{"formula": "MnSe₃Ti", "sg": "P2₁/m, monoclinic", "xc": "r2SCAN+rVV10", "Mn 3d orbital occupancy per atom": 5.3, "mean energy of the filled manganese 3d states measured from the valence band edge [eV]": -3.23, "Ti 3d orbital occupancy per atom": 2.7, "mean energy of the filled titanium 3d states measured from the valence band edge [eV]": -2.78, "Se 4p orbital occupancy per atom": 4.7, "mean energy of the filled selenium 4p states measured from the valence band edge [eV]": -3.09}
{"formula": "RhTe₂Zr", "sg": "P2₁/c, monoclinic", "xc": "r2SCAN+rVV10", "Rh 4d orbital occupancy per atom": 8.3, "centre of gravity of the occupied Rh 4d states with respect to the Fermi energy [eV]": -2.68, "Zr 4d orbital occupancy per atom": 3.0, "centre of gravity of the occupied Zr 4d states with respect to the Fermi energy [eV]": -2.50, "Te 5s orbital occupancy per atom": 1.8, "centre of gravity of the occupied Te 5s states with respect to the Fermi energy [eV]": -11.44}
{"formula": "InPdYZn", "sg": "F4̄3m, cubic", "xc": "r2SCAN meta-GGA", "Y 4d orbital occupancy per atom": 2.4, "centre of gravity of the occupied Y 4d states with respect to the Fermi energy [eV]": -2.32, "Pd 4d orbital occupancy per atom": 9.3, "centre of gravity of the occupied Pd 4d states with respect to the Fermi energy [eV]": -2.97, "Zn 3d orbital occupancy per atom": 9.9, "centre of gravity of the occupied Zn 3d states with respect to the Fermi energy [eV]": -7.61}
{"formula": "Au₅GeMg₂", "sg": "Cmmm, orthorhombic", "xc": "r2SCAN meta-GGA", "Au 5d orbital occupancy per atom": 9.7, "centre of gravity of the occupied Au 5d states with respect to the Fermi energy [eV]": -4.90, "Ge 4s orbital occupancy per atom": 1.8, "centre of gravity of the occupied Ge 4s states with respect to the Fermi energy [eV]": -8.32, "Ge 4p orbital occupancy per atom": 3.2, "centre of gravity of the occupied Ge 4p states with respect to the Fermi energy [eV]": -3.94}
{"formula": "Br₂EuF₂Sr", "sg": "P4mm, tetragonal", "xc": "r2SCAN+rVV10", "Eu 5d orbital occupancy per atom": 0.8, "mean energy of the filled europium 5d states measured from the valence band edge [eV]": -6.45, "Eu 4f orbital occupancy per atom": 7.0, "mean energy of the filled europium 4f states measured from the valence band edge [eV]": -0.10, "Br 4p orbital occupancy per atom": 5.5, "mean energy of the filled bromine 4p states measured from the valence band edge [eV]": -5.12}
{"formula": "C₁₂H₁₆OSi", "sg": "P2₁, monoclinic", "xc": "r2SCAN+rVV10", "O 2p orbital occupancy per atom": 4.6, "mean energy of the filled oxygen 2p states measured from the valence band edge [eV]": -4.12}
{"formula": "ErAgSn", "sg": "P-62m", "xc": "r2SCAN meta-GGA", "Sn 5p orbital occupancy per atom": 3.3, "centre of gravity of the occupied Sn 5p states with respect to the Fermi energy [eV]": -2.66}
{"formula": "MnO₈P₂V", "sg": "P1, triclinic", "xc": "r2SCAN+U", "O 2p orbital occupancy per atom": 5.0, "mean energy of the filled oxygen 2p states measured from the valence band edge [eV]": -4.63}
{"formula": "CoRh₃Ti₄", "sg": "P4/mmm, tetragonal", "xc": "r2SCAN meta-GGA", "Ti 3d orbital occupancy per atom": 2.8, "centre of gravity of the occupied Ti 3d states with respect to the Fermi energy [eV]": -2.60, "Co 3d orbital occupancy per atom": 7.8, "centre of gravity of the occupied Co 3d states with respect to the Fermi energy [eV]": -2.77, "Rh 4d orbital occupancy per atom": 8.3, "centre of gravity of the occupied Rh 4d states with respect to the Fermi energy [eV]": -3.55}
{"formula": "Au₂Br₈Sr", "sg": "I422, tetragonal", "xc": "r2SCAN+rVV10", "Au 5d orbital occupancy per atom": 9.2, "mean energy of the filled gold 5d states measured from the valence band edge [eV]": -3.80, "Br 4p orbital occupancy per atom": 5.4, "mean energy of the filled bromine 4p states measured from the valence band edge [eV]": -1.67}
{"formula": "Ba₂Bi₂In", "sg": "P4/mbm, tetragonal", "xc": "r2SCAN+rVV10", "Ba 5p orbital occupancy per atom": 6.0, "centre of gravity of the occupied Ba 5p states with respect to the Fermi energy [eV]": -14.29, "In 5s orbital occupancy per atom": 1.7, "centre of gravity of the occupied In 5s states with respect to the Fermi energy [eV]": -4.85, "In 5p orbital occupancy per atom": 2.1, "centre of gravity of the occupied In 5p states with respect to the Fermi energy [eV]": -1.80}
{"formula": "Au₂Bi₄Rh", "sg": "C2/m, monoclinic", "xc": "r2SCAN+rVV10", "Rh 4d orbital occupancy per atom": 8.5, "centre of gravity of the occupied Rh 4d states with respect to the Fermi energy [eV]": -2.44, "Au 5d orbital occupancy per atom": 9.7, "centre of gravity of the occupied Au 5d states with respect to the Fermi energy [eV]": -4.62, "Bi 6s orbital occupancy per atom": 1.9, "centre of gravity of the occupied Bi 6s states with respect to the Fermi energy [eV]": -11.02}
{"formula": "Rb₂UF₆ (rubidium hexafluorouranate(IV))", "sg": "Cmcm, orthorhombic", "xc": "r2SCAN+U", "F 2p orbital occupancy per atom": 5.6, "mean energy of the filled fluorine 2p states measured from the valence band edge [eV]": -4.54}
{"formula": "C₃₂H₃₂ClN₄O₄Ru₂", "sg": "I4̄, tetragonal", "xc": "r2SCAN+rVV10", "N 2p orbital occupancy per atom": 4.0, "mean energy of the filled nitrogen 2p states measured from the valence band edge [eV]": -5.49, "H 1s orbital occupancy per atom": 0.7, "mean energy of the filled hydrogen 1s states measured from the valence band edge [eV]": -6.31, "Ru 4d orbital occupancy per atom": 6.4, "mean energy of the filled ruthenium 4d states measured from the valence band edge [eV]": -2.54}
{"formula": "CaRuIn4", "sg": "Cmcm", "xc": "r2SCAN meta-GGA", "Ru 4d orbital occupancy per atom": 7.7, "centre of gravity of the occupied Ru 4d states with respect to the Fermi energy [eV]": -1.56, "In 5s orbital occupancy per atom": 1.2, "centre of gravity of the occupied In 5s states with respect to the Fermi energy [eV]": -5.40, "In 5p orbital occupancy per atom": 2.1, "centre of gravity of the occupied In 5p states with respect to the Fermi energy [eV]": -2.87}
{"formula": "FeGe₂O₇Pr", "sg": "P2₁/c, monoclinic", "xc": "r2SCAN+U", "Pr 5d orbital occupancy per atom": 1.1, "mean energy of the filled praseodymium 5d states measured from the valence band edge [eV]": -2.81, "Fe 3d orbital occupancy per atom": 5.6, "mean energy of the filled iron 3d states measured from the valence band edge [eV]": -5.44, "Ge 4s orbital occupancy per atom": 0.5, "mean energy of the filled germanium 4s states measured from the valence band edge [eV]": -7.22}